First-principles data

[LAK on r2SCAN geometries] low-density a-InGaZnO₄ (ρ = 5.53 g/cm³), O atom (bonded to 1 In, 1 Ga and 1 Zn; 3.43 Å from the defect) at interstitial H (charge -1; as H on metal; nearest metals Zn at 1.7 Å, Zn at 1.7 Å, Ga at 3.3 Å, Zn at 3.5 Å and In at 3.7 Å) (remark: such values missed their lab check; a learned potential made the glass; usually not the lowest form at this charge): nuclear quadrupole coupling constant C_Q of ¹⁷O = 4.33 MHz